First-principles data

In2SiF6 (space group P63mc) by r²SCAN => distance to the next valence band 0.00 eV
O13 Te2 W2 Y2 (space group #2) by r²SCAN => distance to the next valence band 0.11 eV
Ge2 H4 Mg3 O9 (space group #157) by r²SCAN+rVV10 => distance to the next valence band 0.00 eV
F12 Li3 Mg4 Na1 (space group #204) by r²SCAN => distance to the next valence band 0.00 eV
La8InAl7O24 (space group Pm-3m) by r²SCAN => distance to the next valence band 0.00 eV
Au2 F7 Na1 (space group #15) by r²SCAN => distance to the next valence band 0.00 eV
Mg1 Na2 S4 Th1 (space group #10) by r²SCAN => distance to the next valence band 0.08 eV
Cu3 Er2 Rb1 S5 (space group #63) by r²SCAN => distance to the next valence band 0.00 eV
As2 Cs4 Pd1 S8 (space group #2) by r²SCAN+rVV10 => distance to the next valence band 0.00 eV
Ag3 F3 Mo1 O3 (space group #146) by r²SCAN => distance to the next valence band 0.17 eV
Fr2 Pt1 S2 (space group #71) by r²SCAN+rVV10 => distance to the next valence band 1.04 eV
Ba2 Mg1 O6 Se1 (space group #225) by r²SCAN => distance to the next valence band 0.00 eV
H2 Na2 Se1 (space group #15) by r²SCAN => distance to the next valence band 0.00 eV
NaLiPb2Br6 (space group R3) by r²SCAN+rVV10 => distance to the next valence band 0.25 eV
Ag1 As1 K1 Rb1 (space group #40) by r²SCAN+rVV10 => distance to the next valence band 0.20 eV
Cs4ThMo4O16 (space group P2/c) by r²SCAN => distance to the next valence band 0.00 eV
Ag2 Ce1 S4 Tl2 (space group #12) by r²SCAN+rVV10 => distance to the next valence band 0.07 eV
Nd1 Sb2 Se6 Tl3 (space group #12) by r²SCAN+rVV10 => distance to the next valence band 0.30 eV
Al1 Bi1 Br6 (space group #2) by r²SCAN+rVV10 => distance to the next valence band 0.00 eV
Ca3MgTe4 (space group P4/mmm) by r²SCAN+rVV10 => distance to the next valence band 0.00 eV
Ba1 Bi1 Li1 (space group #194) by r²SCAN+rVV10 => distance to the next valence band 0.00 eV
C$_{14}$H$_{16}$N$_{4}$O$_{3}$ (space group #2) by r²SCAN+rVV10 => distance to the next valence band 0.01 eV
Cd2 Mg1 O3 (space group #9) by r²SCAN => distance to the next valence band 0.02 eV
Br1 I2 O1 Ta1 (space group #12) by r²SCAN+rVV10 => distance to the next valence band 0.07 eV
Ac1 Cs1 F6 Zn1 (space group #74) by r²SCAN => distance to the next valence band 0.22 eV
anticotunnite dilithium oxide by r²SCAN => distance to the next valence band 0.00 eV
CsRb2CuO2 (space group I4/mmm) by r²SCAN+rVV10 => distance to the next valence band 0.00 eV
3R-silver gallate by r²SCAN => distance to the next valence band 0.93 eV
F6 Sr1 Te1 (space group #12) by r²SCAN => distance to the next valence band 2.56 eV
O12 Pt1 Sr4 Zr3 (space group #2) by r²SCAN => distance to the next valence band 0.24 eV
AcRh(AsO4)2 (space group C2/m) by r²SCAN => distance to the next valence band 0.56 eV
Cu7 K1 S4 (space group #1) by r²SCAN => distance to the next valence band 0.01 eV